DFT results

When a Ti_Hf center in hafnium oxide (Pca2₁) (charge +2, spin 1, about C1 symmetry, nucleus: Hf with 7 O at 2.10 to 2.22 Å, 3.26 Å from the atom with the most spin) is calculated with HSE06 (remark: hardly checked against measurements for such a metal; a lower, rearranged state exists; the electron may be partly the host's own; the isotropic part lacks core polarization), the ¹⁷⁷Hf Fermi contact hyperfine interaction is -7.16 MHz and the ¹⁷⁷Hf dipolar HFC A_dip (A∥ = A_iso + 2A_dip) is -0.28 MHz.